Computed values

two-atom system of uncharged He and Nb in free space, lowest electronic state found, spin-unrestricted; scalar-relativistic CCSD(T) (remark: unlike r2SCAN's); N↑ − N↓ at 0.5 Å separation 1; N↑ − N↓ at 0.6 Å separation 1; N↑ − N↓ at 0.7 Å separation 1; N↑ − N↓ at 0.8 Å separation 1; N↑ − N↓ at 0.9 Å separation 1; N↑ − N↓ at 1 Å separation 3
an isolated pair of neutral He and Ta atoms, lowest electronic state found, spin-unrestricted; scalar-relativistic r2SCAN; N↑ − N↓ at 0.35 Å separation 5; N↑ − N↓ at 0.4 Å separation 5; N↑ − N↓ at 0.45 Å separation 3; N↑ − N↓ at 0.5 Å separation 3; N↑ − N↓ at 0.6 Å separation 3; N↑ − N↓ at 0.7 Å separation 3
an isolated pair of neutral Xe and La atoms, lowest electronic state found, spin-unrestricted; scalar-relativistic r2SCAN; N↑ − N↓ at 0.35 Å separation 1; N↑ − N↓ at 0.4 Å separation 1; N↑ − N↓ at 0.45 Å separation 1; N↑ − N↓ at 0.5 Å separation 1; N↑ − N↓ at 0.6 Å separation 1; N↑ − N↓ at 0.8 Å separation 5
two-atom system of uncharged Ga and Hf in free space, lowest electronic state found, spin-unrestricted; scalar-relativistic PBE0 (remark: unlike r2SCAN's); N↑ − N↓ at 2.2 Å separation 3
two-atom system of uncharged Kr and Rb in free space, lowest electronic state found, spin-unrestricted; scalar-relativistic PBE0 (remark: unlike r2SCAN's); N↑ − N↓ at 1.3 Å separation 1
two-atom system of uncharged Na and Cd in free space, lowest electronic state found, spin-unrestricted; scalar-relativistic r2SCAN; N↑ − N↓ at 3 Å separation 1
two-atom system of uncharged Ne and Ag in free space, lowest electronic state found, spin-unrestricted; scalar-relativistic CCSD(T) (remark: unlike r2SCAN's); N↑ − N↓ at 0.2 Å separation 1; N↑ − N↓ at 0.3 Å separation 1; N↑ − N↓ at 0.35 Å separation 1
two-atom system of uncharged B and Cu in free space, lowest electronic state found, spin-unrestricted; scalar-relativistic r2SCAN; N↑ − N↓ at 1.4 Å separation 2; N↑ − N↓ at 1.5 Å separation 0.00; N↑ − N↓ at 1.6 Å separation 0.00
two-atom system of uncharged F and La in free space, lowest electronic state found, spin-unrestricted; scalar-relativistic Hartree-Fock (remark: the basis may hold a barely bound electron too tightly; unlike r2SCAN's); N↑ − N↓ at 0.35 Å separation 2
isolated Be⁰–Be⁰ atom pair, lowest electronic state found, spin-unrestricted; scalar-relativistic ωB97M-V (remark: unlike r2SCAN's); N↑ − N↓ at 1.8 Å separation 0.00
two-atom system of uncharged Mo and Sn in free space, lowest electronic state found, spin-unrestricted; scalar-relativistic ωB97M-V (remark: unlike r2SCAN's); N↑ − N↓ at 0.4 Å separation 2; N↑ − N↓ at 0.45 Å separation 2; N↑ − N↓ at 1.4 Å separation 0.00; N↑ − N↓ at 1.5 Å separation 2
two-atom system of uncharged Na and Ge in free space, lowest electronic state found, spin-unrestricted; scalar-relativistic r2SCAN; N↑ − N↓ at 0.15 Å separation 1; N↑ − N↓ at 0.2 Å separation 1; N↑ − N↓ at 0.25 Å separation 1; N↑ − N↓ at 0.3 Å separation 1; N↑ − N↓ at 0.35 Å separation 1; N↑ − N↓ at 0.4 Å separation 1
a free neutral Ti atom, lowest spin-unrestricted state found; scalar-relativistic PBE0; net number of unpaired spins 2
two-atom system of uncharged Ti and Ru in free space, lowest electronic state found, spin-unrestricted; scalar-relativistic CCSD(T) (remark: unlike r2SCAN's); N↑ − N↓ at 0.3 Å separation 0.00; N↑ − N↓ at 0.35 Å separation 0.00; N↑ − N↓ at 0.45 Å separation 2; N↑ − N↓ at 0.5 Å separation 2
two-atom system of uncharged Li and Mn in free space, lowest electronic state found, spin-unrestricted; scalar-relativistic CCSD(T) (remark: unlike r2SCAN's); N↑ − N↓ at 2.2 Å separation 6; N↑ − N↓ at 2.4 Å separation 6
two-atom system of uncharged Cl and Tc in free space, lowest electronic state found, spin-unrestricted; scalar-relativistic CCSD(T) (remark: unlike r2SCAN's); N↑ − N↓ at 1.3 Å separation 0.00; N↑ − N↓ at 1.4 Å separation 0.00; N↑ − N↓ at 1.5 Å separation 2
two-atom system of uncharged Na and Rh in free space, lowest electronic state found, spin-unrestricted; scalar-relativistic ωB97M-V (remark: unlike r2SCAN's); N↑ − N↓ at 0.2 Å separation 0.00; N↑ − N↓ at 0.25 Å separation 0.00
two-atom system of uncharged I and Au in free space, lowest electronic state found, spin-unrestricted; scalar-relativistic PBE0 (remark: unlike r2SCAN's); N↑ − N↓ at 0.6 Å separation 2; N↑ − N↓ at 0.7 Å separation 2; N↑ − N↓ at 0.9 Å separation 2
an isolated pair of neutral Na and As atoms, lowest electronic state found, spin-unrestricted; scalar-relativistic ωB97M-V (remark: unlike r2SCAN's); N↑ − N↓ at 1.6 Å separation 0.00
an isolated pair of neutral C and Nb atoms, lowest electronic state found, spin-unrestricted; scalar-relativistic r2SCAN; N↑ − N↓ at 0.125 Å separation 1; N↑ − N↓ at 0.15 Å separation 1; N↑ − N↓ at 0.2 Å separation 1; N↑ − N↓ at 0.25 Å separation 1; N↑ − N↓ at 0.3 Å separation 3; N↑ − N↓ at 0.35 Å separation 3
two-atom system of uncharged As and Pb in free space, lowest electronic state found, spin-unrestricted; scalar-relativistic PBE0 (remark: unlike r2SCAN's); N↑ − N↓ at 0.4 Å separation 3; N↑ − N↓ at 0.6 Å separation 1
two-atom system of uncharged Cl and Fe in free space, lowest electronic state found, spin-unrestricted; scalar-relativistic MP2 (remark: less sure, as one determinant describes the pair poorly; unlike r2SCAN's); N↑ − N↓ at 1.8 Å separation 5
two-atom system of uncharged Kr and Lu in free space, lowest electronic state found, spin-unrestricted; scalar-relativistic r2SCAN; N↑ − N↓ at 0.8 Å separation 1; N↑ − N↓ at 0.9 Å separation 1; N↑ − N↓ at 1 Å separation 1; N↑ − N↓ at 1.1 Å separation 1; N↑ − N↓ at 1.2 Å separation 3; N↑ − N↓ at 1.3 Å separation 1
two-atom system of uncharged Y and Cs in free space, lowest electronic state found, spin-unrestricted; scalar-relativistic Hartree-Fock (remark: unlike r2SCAN's); N↑ − N↓ at 0.5 Å separation 6; N↑ − N↓ at 0.6 Å separation 2; N↑ − N↓ at 1.2 Å separation 4; N↑ − N↓ at 1.3 Å separation 4; N↑ − N↓ at 1.5 Å separation 4; N↑ − N↓ at 1.6 Å separation 2
an isolated pair of neutral Co and Pb atoms, lowest electronic state found, spin-unrestricted; scalar-relativistic r2SCAN; N↑ − N↓ at 0.35 Å separation 3; N↑ − N↓ at 0.4 Å separation 3; N↑ − N↓ at 0.45 Å separation 1; N↑ − N↓ at 0.5 Å separation 1; N↑ − N↓ at 0.6 Å separation 1; N↑ − N↓ at 0.7 Å separation 1
two-atom system of uncharged Be and Ni in free space, lowest electronic state found, spin-unrestricted; scalar-relativistic ωB97M-V (remark: unlike r2SCAN's); N↑ − N↓ at 0.2 Å separation 0.00; N↑ − N↓ at 0.25 Å separation 0.00; N↑ − N↓ at 0.3 Å separation 0.00; N↑ − N↓ at 0.35 Å separation 0.00; N↑ − N↓ at 0.4 Å separation 0.00; N↑ − N↓ at 0.45 Å separation 0.00
two-atom system of uncharged Li and Sb in free space, lowest electronic state found, spin-unrestricted; scalar-relativistic r2SCAN; N↑ − N↓ at 0.8 Å separation 0.00; N↑ − N↓ at 0.9 Å separation 0.00; N↑ − N↓ at 1 Å separation 0.00; N↑ − N↓ at 1.1 Å separation 0.00; N↑ − N↓ at 1.2 Å separation 0.00; N↑ − N↓ at 1.3 Å separation 0.00
an isolated pair of neutral P and Ru atoms, lowest electronic state found, spin-unrestricted; scalar-relativistic PBE0 (remark: unlike r2SCAN's); N↑ − N↓ at 0.7 Å separation 1
two-atom system of uncharged Br and Ba in free space, lowest electronic state found, spin-unrestricted; scalar-relativistic PBE0 (remark: unlike r2SCAN's); N↑ − N↓ at 1.4 Å separation 1
two-atom system of uncharged Pb and Bi in free space, lowest electronic state found, spin-unrestricted; scalar-relativistic PBE0 (remark: unlike r2SCAN's); N↑ − N↓ at 0.9 Å separation 3
isolated Tc⁰–Tc⁰ atom pair, lowest electronic state found, spin-unrestricted; scalar-relativistic r2SCAN (remark: spin-contaminated, so the true ground state's may differ); N↑ − N↓ at 0.4 Å separation 2; N↑ − N↓ at 0.45 Å separation 0.00; N↑ − N↓ at 1.1 Å separation 0.00; N↑ − N↓ at 2 Å separation 0.00
an isolated pair of neutral C and V atoms, lowest electronic state found, spin-unrestricted; scalar-relativistic r2SCAN (remark: spin-contaminated, so the true ground state's may differ); N↑ − N↓ at 1.4 Å separation 1